Simulation summary

monoclinic BaCaSn<sub>2</sub>Te<sub>2</sub>O<sub>12</sub> (P2<sub>1</sub>); Boltzmann equation in r²SCAN; off-diagonal fraction κ<sub>OD</sub>/κ<sub>L</sub> at 300 K (BTE, r2SCAN) 9.63 %; lattice thermal conductivity anisotropy κ<sub>max</sub>/κ<sub>min</sub> at 300 K (r2SCAN) 1.6; minimum over directions of the r2SCAN lattice thermal conductivity (LTC) at 300 K 3.51 W/(m K); mean fractional phonon linewidth ⟨Γ/ω⟩ at T = 300 K from r²SCAN 1.5 %; κ<sub>l</sub>,avg (300 K, phonon BTE, r2SCAN) 4.53 W/(m K)
tetragonal Mg<sub>5</sub>Te<sub>4</sub>S (I-4m2); Boltzmann equation in r²SCAN+rVV10; off-diagonal fraction κ<sub>OD</sub>/κ<sub>L</sub> at 300 K (BTE, r2SCAN) 1.29 %; ratio of κ<sub>L</sub> in the most conductive direction to that in the least conductive at 300 K (Boltzmann transport, r²SCAN) 1.54; lattice thermal conductivity along the least conductive direction at 300 K (BTE, r2SCAN) 5.59 W/(m K); average frequency-normalised phonon linewidth at 300 K (Boltzmann transport, r2SCAN) 0.91 %; average lattice thermal conductivity at 300 K (r2SCAN+rVV10) 7.6 W/(m K)
monoclinic ZrO2 (P21/c); Boltzmann equation in r²SCAN; off-diagonal fraction κ<sub>OD</sub>/κ<sub>L</sub> at 300 K (BTE, r2SCAN) 4.36 %; ratio of κ<sub>L</sub> in the most conductive direction to that in the least conductive at 300 K (Boltzmann transport, r²SCAN) 1.34; lattice thermal conductivity along the least conductive direction at 300 K (BTE, r2SCAN) 8.69 W/(m K); average frequency-normalised phonon linewidth at 300 K (Boltzmann transport, r2SCAN) 1.59 %; κ<sub>l</sub>,avg at T = 300 K (r²SCAN) 10.26 W/(m K) [experiment: thermal conductivity = 7.1 W/(m K) (monoclinic, ceramic, 298 K)]
ThNiSn (P63mc); Boltzmann equation in r²SCAN; off-diagonal fraction κ<sub>OD</sub>/κ<sub>L</sub> at 300 K (BTE, r2SCAN) 14.82 %; ratio of κ<sub>L</sub> in the most conductive direction to that in the least conductive at 300 K (Boltzmann transport, r²SCAN) 1.08; lattice thermal conductivity along the least conductive direction at 300 K (BTE, r2SCAN) 2.24 W/(m K); average frequency-normalised phonon linewidth at 300 K (Boltzmann transport, r2SCAN) 1.38 %; κ<sub>l</sub>,avg at T = 300 K (r²SCAN) 2.35 W/(m K)
Mg3W2Mo3N10 (P63/mmc); Boltzmann equation in r²SCAN; off-diagonal fraction κ<sub>OD</sub>/κ<sub>L</sub> at 300 K (BTE, r2SCAN) 0.32 %; average frequency-normalised phonon linewidth at 300 K (Boltzmann transport, r2SCAN) 0.37 %; κ<sub>l</sub>,avg at T = 300 K (r²SCAN) 69.0 W/(m K)
rhombohedral BeW<sub>6</sub>O<sub>12</sub> (R-3); Boltzmann equation in r²SCAN; off-diagonal fraction κ<sub>OD</sub>/κ<sub>L</sub> at 300 K (BTE, r2SCAN) 2.23 %; ratio of κ<sub>L</sub> in the most conductive direction to that in the least conductive at 300 K (Boltzmann transport, r²SCAN) 1.11; lattice thermal conductivity along the least conductive direction at 300 K (BTE, r2SCAN) 15.75 W/(m K); average frequency-normalised phonon linewidth at 300 K (Boltzmann transport, r2SCAN) 0.97 %; κ<sub>l</sub>,avg at T = 300 K (r²SCAN) 16.3 W/(m K)
AgCuInGaTe4 (I-4); Boltzmann equation in r²SCAN+rVV10; off-diagonal fraction κ<sub>OD</sub>/κ<sub>L</sub> at 300 K (BTE, r2SCAN) 2.34 %; ratio of κ<sub>L</sub> in the most conductive direction to that in the least conductive at 300 K (Boltzmann transport, r²SCAN) 1.09; lattice thermal conductivity along the least conductive direction at 300 K (BTE, r2SCAN) 3.35 W/(m K); average frequency-normalised phonon linewidth at 300 K (Boltzmann transport, r2SCAN) 1.98 %; κ<sub>l</sub>,avg (300 K, phonon BTE, r2SCAN) 3.56 W/(m K)
hexagonal RhBO<sub>3</sub> (P6<sub>3</sub>/m); Boltzmann equation in r²SCAN; off-diagonal fraction κ<sub>OD</sub>/κ<sub>L</sub> at 300 K (BTE, r2SCAN) 0.00 %; ratio of κ<sub>L</sub> in the most conductive direction to that in the least conductive at 300 K (Boltzmann transport, r²SCAN) 1.80; lattice thermal conductivity along the least conductive direction at 300 K (BTE, r2SCAN) 47.66 W/(m K); average frequency-normalised phonon linewidth at 300 K (Boltzmann transport, r2SCAN) 0.50 %; κ<sub>l</sub>,avg (300 K, phonon BTE, r2SCAN) 60.42 W/(m K)
tetragonal Ag<sub>2</sub>AlBO<sub>4</sub> (I-4); Boltzmann equation in r²SCAN; off-diagonal fraction κ<sub>OD</sub>/κ<sub>L</sub> at 300 K (BTE, r2SCAN) 11.89 %; ratio of κ<sub>L</sub> in the most conductive direction to that in the least conductive at 300 K (Boltzmann transport, r²SCAN) 1.19; lattice thermal conductivity along the least conductive direction at 300 K (BTE, r2SCAN) 2.63 W/(m K); average frequency-normalised phonon linewidth at 300 K (Boltzmann transport, r2SCAN) 3.44 %; κ<sub>l</sub>,avg at T = 300 K (r²SCAN) 3 W/(m K)
orthorhombic La<sub>3</sub>AlO<sub>6</sub> (Cmc2<sub>1</sub>); Boltzmann equation in r²SCAN; off-diagonal fraction κ<sub>OD</sub>/κ<sub>L</sub> at 300 K (BTE, r2SCAN) 12.46 %; ratio of κ<sub>L</sub> in the most conductive direction to that in the least conductive at 300 K (Boltzmann transport, r²SCAN) 1.79; lattice thermal conductivity along the least conductive direction at 300 K (BTE, r2SCAN) 2.29 W/(m K); average frequency-normalised phonon linewidth at 300 K (Boltzmann transport, r2SCAN) 2.52 %; κ<sub>l</sub>,avg at T = 300 K (r²SCAN) 3.1 W/(m K)
tetragonal HgCd<sub>2</sub>ZnSe<sub>4</sub> (I-42m); Boltzmann equation in r²SCAN+rVV10; off-diagonal fraction κ<sub>OD</sub>/κ<sub>L</sub> at 300 K (BTE, r2SCAN) 7.68 %; ratio of κ<sub>L</sub> in the most conductive direction to that in the least conductive at 300 K (Boltzmann transport, r²SCAN) 1.07; lattice thermal conductivity along the least conductive direction at 300 K (BTE, r2SCAN) 1.35 W/(m K); mode-averaged phonon linewidth normalized by frequency at 300 K in r2SCAN with van der Waals corrections 3.6 %; κ<sub>l</sub>,avg (300 K, phonon BTE, r2SCAN) 1.42 W/(m K)
monoclinic GdLuO<sub>3</sub> (C2); Boltzmann equation in r²SCAN; off-diagonal fraction κ<sub>OD</sub>/κ<sub>L</sub> at 300 K (BTE, r2SCAN) 6.67 %; average frequency-normalised phonon linewidth at 300 K (Boltzmann transport, r2SCAN) 1.57 %
monoclinic CaAlTiN<sub>3</sub> (P2<sub>1</sub>); Boltzmann equation in r²SCAN; off-diagonal fraction κ<sub>OD</sub>/κ<sub>L</sub> at 300 K (BTE, r2SCAN) 1.53 %; ratio of κ<sub>L</sub> in the most conductive direction to that in the least conductive at 300 K (Boltzmann transport, r²SCAN) 1.21; lattice thermal conductivity along the least conductive direction at 300 K (BTE, r2SCAN) 15.16 W/(m K); average frequency-normalised phonon linewidth at 300 K (Boltzmann transport, r2SCAN) 0.86 %; κ<sub>l</sub>,avg at T = 300 K (r²SCAN) 16.6 W/(m K)
triclinic CaSi<sub>2</sub>B<sub>2</sub>O<sub>8</sub> (P-1); Boltzmann equation in r²SCAN; off-diagonal fraction κ<sub>OD</sub>/κ<sub>L</sub> at 300 K (BTE, r2SCAN) 21.68 %; ratio of κ<sub>L</sub> in the most conductive direction to that in the least conductive at 300 K (Boltzmann transport, r²SCAN) 1.25; lattice thermal conductivity along the least conductive direction at 300 K (BTE, r2SCAN) 3.64 W/(m K); average frequency-normalised phonon linewidth at 300 K (Boltzmann transport, r2SCAN) 2.72 %; κ<sub>l</sub>,avg at T = 300 K (r²SCAN) 4.13 W/(m K)
cubic In<sub>4</sub>AsP<sub>3</sub> (P-43m); Boltzmann equation in r²SCAN+rVV10; off-diagonal fraction κ<sub>OD</sub>/κ<sub>L</sub> at 300 K (BTE, r2SCAN) 0.45 %; ratio of κ<sub>L</sub> in the most conductive direction to that in the least conductive at 300 K (Boltzmann transport, r²SCAN) 1.00; lattice thermal conductivity along the least conductive direction at 300 K (BTE, r2SCAN) 41.22 W/(m K); average frequency-normalised phonon linewidth at 300 K (Boltzmann transport, r2SCAN) 0.63 %; κ<sub>l</sub>,avg (300 K, phonon BTE, r2SCAN) 41.22 W/(m K)
rock-salt cadmium monoxide; Boltzmann equation in r²SCAN; off-diagonal fraction κ<sub>OD</sub>/κ<sub>L</sub> at 300 K (BTE, r2SCAN) 1.86 %; average frequency-normalised phonon linewidth at 300 K (Boltzmann transport, r2SCAN) 5.58 %
CsAg3Hg2SnAs4Te2Se10 (C2); Boltzmann equation in r²SCAN+rVV10; off-diagonal fraction κ<sub>OD</sub>/κ<sub>L</sub> at 300 K (BTE, r2SCAN) 60.00 %; ratio of κ<sub>L</sub> in the most conductive direction to that in the least conductive at 300 K (Boltzmann transport, r²SCAN) 1.25; lattice thermal conductivity along the least conductive direction at 300 K (BTE, r2SCAN) 0.20 W/(m K); average frequency-normalised phonon linewidth at 300 K (Boltzmann transport, r2SCAN) 6.40 %; average lattice thermal conductivity at 300 K (r2SCAN+rVV10) 0.22 W/(m K)
tetragonal ScSbO<sub>4</sub> (I4<sub>1</sub>md); Boltzmann equation in r²SCAN; off-diagonal fraction κ<sub>OD</sub>/κ<sub>L</sub> at 300 K (BTE, r2SCAN) 2.04 %; ratio of κ<sub>L</sub> in the most conductive direction to that in the least conductive at 300 K (Boltzmann transport, r²SCAN) 1.20; lattice thermal conductivity along the least conductive direction at 300 K (BTE, r2SCAN) 18.39 W/(m K); average frequency-normalised phonon linewidth at 300 K (Boltzmann transport, r2SCAN) 1.09 %; κ<sub>l</sub>,avg (300 K, phonon BTE, r2SCAN) 19.61 W/(m K)
CaSn2O5 (Cmcm); Boltzmann equation in r²SCAN; off-diagonal fraction κ<sub>OD</sub>/κ<sub>L</sub> at 300 K (BTE, r2SCAN) 8.45 %; ratio of κ<sub>L</sub> in the most conductive direction to that in the least conductive at 300 K (Boltzmann transport, r²SCAN) 1.26; lattice thermal conductivity along the least conductive direction at 300 K (BTE, r2SCAN) 4.08 W/(m K); mean fractional phonon linewidth ⟨Γ/ω⟩ at T = 300 K from r²SCAN 3.3 %; κ<sub>l</sub>,avg (300 K, phonon BTE, r2SCAN) 4.53 W/(m K)
orthorhombic ZnAl<sub>4</sub>ON<sub>4</sub> (Cmc2<sub>1</sub>); Boltzmann equation in r²SCAN; off-diagonal fraction κ<sub>OD</sub>/κ<sub>L</sub> at 300 K (BTE, r2SCAN) 1.00 %; ratio of κ<sub>L</sub> in the most conductive direction to that in the least conductive at 300 K (Boltzmann transport, r²SCAN) 2.45; lattice thermal conductivity along the least conductive direction at 300 K (BTE, r2SCAN) 23.33 W/(m K); average frequency-normalised phonon linewidth at 300 K (Boltzmann transport, r2SCAN) 0.40 %; κ<sub>l</sub>,avg (300 K, phonon BTE, r2SCAN) 45.41 W/(m K); lattice thermal conductivity κ<sub>L</sub> at 300 K with 20 nm grains (r2SCAN) 12.2 W/(m K)
monoclinic GeSiSe<sub>3</sub> (C2/m); Boltzmann equation in r²SCAN+rVV10; off-diagonal fraction κ<sub>OD</sub>/κ<sub>L</sub> at 300 K (BTE, r2SCAN) 2.00 %; ratio of κ<sub>L</sub> in the most conductive direction to that in the least conductive at 300 K (Boltzmann transport, r²SCAN) 12.67; lattice thermal conductivity along the least conductive direction at 300 K (BTE, r2SCAN) 0.79 W/(m K); average frequency-normalised phonon linewidth at 300 K (Boltzmann transport, r2SCAN) 1.10 %; κ<sub>l</sub>,avg (300 K, phonon BTE, r2SCAN) 4.73 W/(m K)
monoclinic CsIn(TeO<sub>3</sub>)BrCl (P2<sub>1</sub>/c); Boltzmann equation in r²SCAN (remark: relaxed again to an a axis 8% shorter than its try's); off-diagonal fraction κ<sub>OD</sub>/κ<sub>L</sub> at 300 K (BTE, r2SCAN) 56.50 %; ratio of κ<sub>L</sub> in the most conductive direction to that in the least conductive at 300 K (Boltzmann transport, r²SCAN) 2.05; lattice thermal conductivity along the least conductive direction at 300 K (BTE, r2SCAN) 0.20 W/(m K); average frequency-normalised phonon linewidth at 300 K (Boltzmann transport, r2SCAN) 7.18 %; κ<sub>l</sub>,avg at T = 300 K (r²SCAN) 0.33 W/(m K)
monoclinic Cu<sub>2</sub>CdSiTe<sub>2</sub>S<sub>2</sub> (C2); Boltzmann equation in r²SCAN; off-diagonal fraction κ<sub>OD</sub>/κ<sub>L</sub> at 300 K (BTE, r2SCAN) 1.93 %; ratio of κ<sub>L</sub> in the most conductive direction to that in the least conductive at 300 K (Boltzmann transport, r²SCAN) 1.12; lattice thermal conductivity along the least conductive direction at 300 K (BTE, r2SCAN) 3.46 W/(m K); average frequency-normalised phonon linewidth at 300 K (Boltzmann transport, r2SCAN) 2.71 %; κ<sub>l</sub>,avg (300 K, phonon BTE, r2SCAN) 3.73 W/(m K)
orthorhombic Sn<sub>3</sub>GeO<sub>8</sub> (Immm); Boltzmann equation in r²SCAN; off-diagonal fraction κ<sub>OD</sub>/κ<sub>L</sub> at 300 K (BTE, r2SCAN) 1.00 %; ratio of κ<sub>L</sub> in the most conductive direction to that in the least conductive at 300 K (Boltzmann transport, r²SCAN) 1.56; lattice thermal conductivity along the least conductive direction at 300 K (BTE, r2SCAN) 22.16 W/(m K); average frequency-normalised phonon linewidth at 300 K (Boltzmann transport, r2SCAN) 1.00 %; κ<sub>l</sub>,avg (300 K, phonon BTE, r2SCAN) 26.52 W/(m K)
monoclinic Y<sub>3</sub>NTe<sub>3</sub> (P2<sub>1</sub>/c); Boltzmann equation in r²SCAN+rVV10; off-diagonal fraction κ<sub>OD</sub>/κ<sub>L</sub> at 300 K (BTE, r2SCAN) 13.56 %; ratio of κ<sub>L</sub> in the most conductive direction to that in the least conductive at 300 K (Boltzmann transport, r²SCAN) 1.27; lattice thermal conductivity along the least conductive direction at 300 K (BTE, r2SCAN) 1.34 W/(m K); average frequency-normalised phonon linewidth at 300 K (Boltzmann transport, r2SCAN) 1.82 %; κ<sub>l</sub>,avg (300 K, phonon BTE, r2SCAN) 1.46 W/(m K)
In4Te2S (P2/m); Boltzmann equation in r²SCAN+rVV10; off-diagonal fraction κ<sub>OD</sub>/κ<sub>L</sub> at 300 K (BTE, r2SCAN) 31.00 %; ratio of κ<sub>L</sub> in the most conductive direction to that in the least conductive at 300 K (Boltzmann transport, r²SCAN) 2.29; lattice thermal conductivity along the least conductive direction at 300 K (BTE, r2SCAN) 0.25 W/(m K); average frequency-normalised phonon linewidth at 300 K (Boltzmann transport, r2SCAN) 5.20 %; κ<sub>l</sub>,avg (300 K, phonon BTE, r2SCAN) 0.40 W/(m K)
tetragonal BaBe<sub>8</sub>As<sub>2</sub>P<sub>4</sub> (I-4m2); Boltzmann equation in r²SCAN+rVV10; off-diagonal fraction κ<sub>OD</sub>/κ<sub>L</sub> at 300 K (BTE, r2SCAN) 4.66 %; mode-averaged phonon linewidth normalized by frequency at 300 K in r2SCAN with van der Waals corrections 1.3 %
orthorhombic CsSnBi (Imm2); Boltzmann equation in r²SCAN; off-diagonal fraction κ<sub>OD</sub>/κ<sub>L</sub> at 300 K (BTE, r2SCAN) 12.00 %; ratio of κ<sub>L</sub> in the most conductive direction to that in the least conductive at 300 K (Boltzmann transport, r²SCAN) 1.04; lattice thermal conductivity along the least conductive direction at 300 K (BTE, r2SCAN) 0.24 W/(m K); average frequency-normalised phonon linewidth at 300 K (Boltzmann transport, r2SCAN) 5.40 %; κ<sub>l</sub>,avg at T = 300 K (r²SCAN) 0.25 W/(m K)
rhombohedral NiPtS<sub>2</sub>Cl<sub>2</sub> (R-3m); Boltzmann equation in r²SCAN+rVV10; off-diagonal fraction κ<sub>OD</sub>/κ<sub>L</sub> at 300 K (BTE, r2SCAN) 0.34 %; mode-averaged phonon linewidth normalized by frequency at 300 K in r2SCAN with van der Waals corrections 0.7 %
monoclinic Ag<sub>2</sub>MgGeTe<sub>4</sub> (Pc); Boltzmann equation in r²SCAN+rVV10; off-diagonal fraction κ<sub>OD</sub>/κ<sub>L</sub> at 300 K (BTE, r2SCAN) 15.67 %; ratio of κ<sub>L</sub> in the most conductive direction to that in the least conductive at 300 K (Boltzmann transport, r²SCAN) 1.27; lattice thermal conductivity along the least conductive direction at 300 K (BTE, r2SCAN) 0.57 W/(m K); average frequency-normalised phonon linewidth at 300 K (Boltzmann transport, r2SCAN) 4.58 %; κ<sub>l</sub>,avg (300 K, phonon BTE, r2SCAN) 0.65 W/(m K)
Sc2S3 (Fddd); Boltzmann equation in r²SCAN; off-diagonal fraction κ<sub>OD</sub>/κ<sub>L</sub> at 300 K (BTE, r2SCAN) 7.16 %; ratio of κ<sub>L</sub> in the most conductive direction to that in the least conductive at 300 K (Boltzmann transport, r²SCAN) 1.07; lattice thermal conductivity along the least conductive direction at 300 K (BTE, r2SCAN) 4.96 W/(m K); average frequency-normalised phonon linewidth at 300 K (Boltzmann transport, r2SCAN) 1.23 %; κ<sub>l</sub>,avg (300 K, phonon BTE, r2SCAN) 5.15 W/(m K)
monoclinic Ba<sub>2</sub>Sn<sub>3</sub>O<sub>8</sub> (C2/m); Boltzmann equation in r²SCAN; off-diagonal fraction κ<sub>OD</sub>/κ<sub>L</sub> at 300 K (BTE, r2SCAN) 3.40 %; ratio of κ<sub>L</sub> in the most conductive direction to that in the least conductive at 300 K (Boltzmann transport, r²SCAN) 1.58; lattice thermal conductivity along the least conductive direction at 300 K (BTE, r2SCAN) 5.12 W/(m K); mean fractional phonon linewidth ⟨Γ/ω⟩ at T = 300 K from r²SCAN 1.7 %; κ<sub>l</sub>,avg at T = 300 K (r²SCAN) 6.56 W/(m K)